Calculated properties

* tetragonal MgSnN2 (P-4m2): DD-r²SCANH with spin-orbit coupling excess of the smallest direct bandgap over the fundamental bandgap at the DD-r2SCANH level 0.00 eV
* cubic Ti3TaC4 (Pm-3m): r²SCAN volume 10.4 Å³ per atom
* tetragonal La2Th (I4/mmm), (001) facet: RPBE E_ads(H) from RPBE -0.56 eV, E_ads(O) from RPBE -2.57 eV, RPBE adsorption energy difference E_ads(H) − E_ads(O) 2.01 eV
* monoclinic RbNaTeO3 (P2_1/c): r²SCAN+rVV10 net magnetization 0.00 μ_B/atom
* orthorhombic La2NiCu2 (Cmcm), (010) facet: RPBE E_ads(N) from RPBE -0.84 eV
* V2Si4O13 (C2), element: Li: r²SCAN+U theoretical specific capacity for lithium insertion 62 mAh/g
* monoclinic RbKPbSnBr2Cl4 (P2_1/m): r²SCAN+rVV10 density 4.18 g/cm3, energy above the convex hull of competing phases 21 meV atom⁻¹, E_coh 3.27 eV atom⁻¹
* Tc3C2 (P63/mmc), dilute O solute: r²SCAN enthalpy of solution of O substituting for C -0.77 eV, solution energy of O on the C site at saturation 1.67 eV, relaxation volume of O on the C site 0.8 Å3
* HfSb2 (C2/m): r²SCAN+rVV10 net magnetization 0.00 μ_B/atom
* monoclinic K16CoMo7O32 (Pm): r²SCAN+U (remark: the magnetic order is undecided) net magnetization 0.02 μ_B/atom
* tetragonal Ti6PdAu (P4/mmm): r²SCAN bulk modulus B0 135 GPa
* monoclinic KNaGe2O5 (P2_1/c): r²SCANh formation energy -1.91 eV atom⁻¹
* tetragonal Al3BN4 (I-42m), (102) facet: r²SCAN E_surf 2.21 J m⁻²
* tetragonal MgZr2Cu2 (P4/mbm): r²SCAN (remark: the magnetic order is undecided) site magnetic moment (max.) 0.19 Bohr magnetons, magnetization 0.00 T, absolute spin polarisation at the Fermi level 0.00 %, lowest energy among non-FM spin configurations, referenced to FM -3 meV per magnetic atom
* orthorhombic Al2HfO5 (Cmcm): HSE calculated bandgap 6.84 eV
* hexagonal Co3N (P6_322): r²SCAN modulus of rigidity 96 GPa, modulus of elasticity in tension 248 GPa
* Y2HfS5 (C2/c): r²SCAN bulk modulus B0 69 GPa
* orthorhombic Co3BeSi2 (P2_12_12_1): r²SCAN site magnetic moment (max.) 0.92 Bohr magnetons, magnetization 0.34 T, absolute spin polarisation at the Fermi level 5 %, lowest energy among non-FM spin configurations, referenced to FM 8.7 meV per magnetic atom
* LuHfN2 (R-3m): GGA-PBEsol net magnetization 0.00 μ_B/atom
* trigonal Ta2CSe (P-3m1): r²SCAN density 11.56 g/cm3, energy above the convex hull of competing phases 27 meV atom⁻¹, E_coh 7.31 eV atom⁻¹, total density of states (TDOS) at EF 0.19 per eV per atom
* rhombohedral LuMo(PO4)3 (R-3): HSE calculated smallest valence-to-conduction band separation at the same k-point 3.00 eV
* trigonal Ca3Th3F16 (P321), (10-10) facet: r²SCAN+rVV10 ionization potential (IP) 3.21 eV
* Cr3B2 (Cmmm): r²SCAN site magnetic moment (max.) 1.76 Bohr magnetons, magnetization 0.12 T, absolute spin polarisation at the Fermi level 39 %, lowest energy among non-FM spin configurations, referenced to FM -39 meV per magnetic atom
* cubic Li3IrPd4Zn4In4 (Fm-3m): rev-vdW-DF2 formation energy -0.41 eV atom⁻¹